First-principles data

The step along [011] on the Al-ended (100) surface of cubic NiAl [Pm-3m] (unreconstructed, one layer high, from the vicinal (5 -1 1) surface with terraces 10.1 Å wide, third lowest-energy edge termination in PBEsol at midway chemical potentials, whose least coordinated atom is Al with 4 neighbours, with 1 more Al atom per period than the crystal and its terraces would have) was studied in GGA-PBEsol (remark: the same calculation in r2SCAN+rVV10 missed its lab check), where its step energy per repeat unit at the midpoint of the pure-element chemical potential limits equals 1307 meV, its E<sub>step</sub> per unit length (μ midway between the pure-element limits) equals 322.8 meV/Å, its nickel-rich step-edge formation energy per repeat (μ_Ni at its pure-element value) equals 1986 meV and its aluminum-rich step-edge formation energy per repeat (μ_Al at its pure-element value) equals 628 meV.

The B step (close-packed, with a triangular microfacet) on the (111) surface of CoSi<sub>2</sub> (fluorite phase, monolayer step from vicinal (331), unreconstructed 7.6 Å terraces topped by an intact Si-Co-Si triple layer, edge termination ranked second in stability by PBEsol at the middle of the chemical potential range, its most undercoordinated atom Si with 4 neighbors, 1 extra Si per repeat unit beyond bulk and terraces) was studied in RPBE on rescaled PBEsol geometries (remark: the same calculation in r2SCAN+rVV10 missed its lab check), where its step energy per repeat unit at the midpoint of the pure-element chemical potential limits equals 1140 meV, its E<sub>step</sub> per unit length (μ midway between the pure-element limits) equals 299.4 meV/Å, its cobalt-rich step-edge formation energy per repeat (μ_Co at its pure-element value) equals 1458 meV and its silicon-rich step-edge formation energy per repeat (μ_Si at its pure-element value) equals 822 meV.

Within GGA-PBEsol, the open step along [1-100] on the (0001) surface of Ru [P63/mmc] (unreconstructed, one layer high, from the vicinal (1 1 -2 14) surface with terraces 9.4 Å wide, mean of two alternating steps) (remark: the same calculation in r2SCAN+rVV10 missed its lab check) is found to have a formation energy per step-edge period of 1218 meV and a formation energy per unit length of step edge of 261.6 meV/Å.